## GaSb-I, shear strain of +2.25% between the [110] and [001] directions
GGA-PBEsol results
elastic strain energy: 1.606 meV/atom
σ_shear: 0.845 GPa

## GaNbO4 (space group C2/m), +1.5% (001) biaxial strain
r2SCAN+D3(BJ)-ATM results
elastic strain energy: 6.084 meV/atom
average of the two in-plane principal stresses (tension taken as positive): 5.109 GPa

## hexagonal Mn3Ge (space group P63/mmc), +2.4% (11-20) biaxial strain
PET-OMat-S (machine-learned potential) results
elastic strain energy: 2.938 meV/atom
average of the two in-plane principal stresses (tension taken as positive): 2.104 GPa

## Al3PAs2 (space group I-4m2), -2% biaxial strain in the (001) plane
GFN1-xTB (tight binding) results
elastic strain energy: 5.031 meV/atom
average of the two in-plane principal stresses (tension taken as positive): -1.932 GPa

## AcHgO6I (space group P312), +3% (0001) biaxial strain
GGA-PBEsol results
elastic strain energy: 17.24 meV/atom
average of the two in-plane principal stresses (tension taken as positive): 5.887 GPa

## BaPtBiO6 (space group P312), uniaxial strain ∥ [11-20]: -1%
MACE-MPA-0 (machine-learned potential) results
elastic strain energy: 0.425 meV/atom
longitudinal stress in uniaxial tension (+) or compression (−): -0.778 GPa

## 2H-WSe2, +1.5% (0001) biaxial strain
r2SCAN+D3(BJ) results
elastic strain energy: 6.602 meV/atom
average of the two in-plane principal stresses (tension taken as positive): 3.428 GPa

## HfTiO4 (space group I41md), +3.6% uniaxial strain along [001], other dimensions held
PET-OMat-S+D3(BJ) (machine-learned potential) results
elastic strain energy: 20.74 meV/atom
longitudinal stress in uniaxial tension (+) or compression (−): 15.34 GPa

## ZnAlAsSe (space group R3m), (0001) plane strained biaxially by -1.5%, remaining dimensions unchanged
r²SCAN results
elastic strain energy: 5.882 meV/atom
average of the two in-plane principal stresses (tension taken as positive): -2.784 GPa

## ordered Ge0.5Si0.5O2 (space group Cmmm), +1% (001) biaxial strain
rigid-ion Morse (force field) results
elastic strain energy: 2.506 meV/atom
average of the two in-plane principal stresses (tension taken as positive): 4.408 GPa

## Na2CaHfTe4 (space group P2/m), -2.4% (001) biaxial strain
PET-OMAD-S (machine-learned potential) results
elastic strain energy: 6.644 meV/atom
average of the two in-plane principal stresses (tension taken as positive): -1.500 GPa

## HfSn2 (space group Cmcm), -1.5% (001) biaxial strain
MACE-MPA-0 (machine-learned potential) results
elastic strain energy: 3.896 meV/atom
average of the two in-plane principal stresses (tension taken as positive): -1.838 GPa

## Cd3HgS2Se2 (space group R3m), (10-10) plane strained biaxially by +3%, remaining dimensions unchanged
Stillinger-Weber (force field) results
elastic strain energy: 19.78 meV/atom
average of the two in-plane principal stresses (tension taken as positive): 3.806 GPa

## Pb3MgSe2Te2 (space group R3m), +2% (10-10) biaxial strain
r²SCAN results
elastic strain energy: 4.854 meV/atom
average of the two in-plane principal stresses (tension taken as positive): 1.194 GPa

## ordered LiCl0.5I0.5 (space group I-42d), (001) plane strained biaxially by +3%, remaining dimensions unchanged
PET-OMat-S+D3(BJ) (machine-learned potential) results
elastic strain energy: 6.071 meV/atom
average of the two in-plane principal stresses (tension taken as positive): 1.242 GPa

## tetragonal SrC2 (space group I4/mmm), +1% biaxial strain in the (100) plane
PET-OMat-S (machine-learned potential) results
elastic strain energy: 1.648 meV/atom
average of the two in-plane principal stresses (tension taken as positive): 1.313 GPa

## hexagonal ZnTe (space group P63mc), shear strain of +3.38% between the [1-100] and [11-20] directions
BLYP results
elastic strain energy: 2.287 meV/atom
σ_shear: 0.703 GPa

## In2SnBi2 (space group C2/m), +1% (100) biaxial strain
PET-MAD-S 1.6 (machine-learned potential) results
remark: doubtful: it relaxed to a cell whose proportions differ from the given one's by over 8%
elastic strain energy: 0.043 meV/atom
average of the two in-plane principal stresses (tension taken as positive): 0.067 GPa

## MgC2 (space group P42/mnm), -0.8% (110) biaxial strain
r²SCAN results
elastic strain energy: 1.056 meV/atom
average of the two in-plane principal stresses (tension taken as positive): -1.694 GPa

## rhombohedral perovskite LaGaO3, +3.6% (0001) biaxial strain
WC results
elastic strain energy: 33.18 meV/atom
average of the two in-plane principal stresses (tension taken as positive): 11.86 GPa

## Ba4O3 (space group P-43m), +2.4% (111) biaxial strain
r²SCAN results
elastic strain energy: 5.754 meV/atom
average of the two in-plane principal stresses (tension taken as positive): 1.173 GPa

## L12 Pd3Sn (space group Pm-3m), +2.4% (001) biaxial strain
r²SCAN results
elastic strain energy: 10.92 meV/atom
average of the two in-plane principal stresses (tension taken as positive): 4.356 GPa

## L12 FePt3, -0.8% (001) biaxial strain
MEAM (force field) results
remark: not the ground state
elastic strain energy: 1.383 meV/atom
average of the two in-plane principal stresses (tension taken as positive): -1.998 GPa

## Hf4TiS6Se4 (space group P3m1), +1% [1-100] uniaxial strain, lateral dimensions fixed
r2SCAN+D3(BJ) results
elastic strain energy: 0.990 meV/atom
longitudinal stress in uniaxial tension (+) or compression (−): 1.375 GPa